CaAu2In (P63/mmc) by r²SCAN → absorption of a small sphere in water (400 to 700 nm) 32 μm²/μm³, absorption of a small sphere in water (700 to 1350 nm) 3.2 μm²/μm³
CaAgZn2Al2 (P-3m1) by r²SCAN → absorption of a small sphere in water (400 to 700 nm) 15 μm²/μm³, absorption of a small sphere in water (700 to 1350 nm) 5.1 μm²/μm³
LaYIrGa (Amm2) by r²SCAN → absorption of a small sphere in water (400 to 700 nm) 19 μm²/μm³, absorption of a small sphere in water (700 to 1350 nm) 5.6 μm²/μm³
Mg3Pd2Zn7 (R-3m) by r²SCAN → absorption of a small sphere in water (400 to 700 nm) 15 μm²/μm³, absorption of a small sphere in water (700 to 1350 nm) 2.7 μm²/μm³
tetragonal Ag3Zn4Ga (P4/mmm) by r²SCAN → absorption of a small sphere in water (400 to 700 nm) 7.9 μm²/μm³, absorption of a small sphere in water (700 to 1350 nm) 1.6 μm²/μm³
orthorhombic Sc5Si2Bi2 (Cmce) by r²SCAN → absorption of a small sphere in water (400 to 700 nm) 14 μm²/μm³, absorption of a small sphere in water (700 to 1350 nm) 5.1 μm²/μm³
orthorhombic Mg8Pt2Zn (Immm) by r²SCAN → absorption of a small sphere in water (400 to 700 nm) 16 μm²/μm³, absorption of a small sphere in water (700 to 1350 nm) 3.6 μm²/μm³
hexagonal SnGe (P63mc) by r²SCAN → absorption of a small sphere in water (400 to 700 nm) 5.3 μm²/μm³, absorption of a small sphere in water (700 to 1350 nm) 1.4 μm²/μm³
rhombohedral Sc2SnN (R-3m) by r²SCAN → absorption of a small sphere in water (400 to 700 nm) 17 μm²/μm³, absorption of a small sphere in water (700 to 1350 nm) 5.6 μm²/μm³
orthorhombic ZrCuZn2 (Cmcm) by r²SCAN → absorption of a small sphere in water (400 to 700 nm) 15 μm²/μm³, absorption of a small sphere in water (700 to 1350 nm) 4.9 μm²/μm³
La2AgAu3Sn4 (P-4m2) by r²SCAN → absorption of a small sphere in water (400 to 700 nm) 15 μm²/μm³, absorption of a small sphere in water (700 to 1350 nm) 5.4 μm²/μm³
CaLa2Zn8 (Immm) by r²SCAN → absorption of a small sphere in water (400 to 700 nm) 20 μm²/μm³, absorption of a small sphere in water (700 to 1350 nm) 4.8 μm²/μm³
tetragonal Fe2CuGa (I4/mmm) by r²SCAN → absorption of a small sphere in water (400 to 700 nm) 20 μm²/μm³, absorption of a small sphere in water (700 to 1350 nm) 5.3 μm²/μm³
RbK2Te3 (Cmcm) by r2SCAN+rVV10 → absorption of a small sphere in water (400 to 700 nm) 20 μm²/μm³, absorption of a small sphere in water (700 to 1350 nm) 0.57 μm²/μm³
rhombohedral PtAuBi6 (R-3) by r2SCAN+rVV10 → absorption of a small sphere in water (400 to 700 nm) 11 μm²/μm³, absorption of a small sphere in water (700 to 1350 nm) 2.5 μm²/μm³
hexagonal CaRh2Zn3 (P6/mmm) by r²SCAN → absorption of a small sphere in water (400 to 700 nm) 24 μm²/μm³, absorption of a small sphere in water (700 to 1350 nm) 3.9 μm²/μm³
tetragonal SrSc4Cu5 (P4/mmm) by r²SCAN → absorption of a small sphere in water (400 to 700 nm) 27 μm²/μm³, absorption of a small sphere in water (700 to 1350 nm) 9.2 μm²/μm³
hexagonal Zr3NiRh2Zn3 (P-62m) by r²SCAN → absorption of a small sphere in water (400 to 700 nm) 13 μm²/μm³, absorption of a small sphere in water (700 to 1350 nm) 5.4 μm²/μm³
orthorhombic diniobium carbide (Pbcn) by r²SCAN → absorption of a small sphere in water (400 to 700 nm) 12 μm²/μm³, absorption of a small sphere in water (700 to 1350 nm) 4.4 μm²/μm³
orthorhombic CaLaRh2As2 (Imm2) by r²SCAN → absorption of a small sphere in water (400 to 700 nm) 22 μm²/μm³, absorption of a small sphere in water (700 to 1350 nm) 6.5 μm²/μm³
Ba2BiCuO6 (I4/mmm) by r²SCAN → absorption of a small sphere in water (400 to 700 nm) 27 μm²/μm³, absorption of a small sphere in water (700 to 1350 nm) 8.3 μm²/μm³
cubic CaSn3 (Pm-3m) by r²SCAN → absorption of a small sphere in water (400 to 700 nm) 8.8 μm²/μm³, absorption of a small sphere in water (700 to 1350 nm) 1.7 μm²/μm³
orthorhombic HfZrZn2In (Amm2) by r²SCAN → absorption of a small sphere in water (400 to 700 nm) 14 μm²/μm³, absorption of a small sphere in water (700 to 1350 nm) 5.0 μm²/μm³
monoclinic CaNi2B2 (C2/c) by r²SCAN → absorption of a small sphere in water (400 to 700 nm) 20 μm²/μm³, absorption of a small sphere in water (700 to 1350 nm) 6.0 μm²/μm³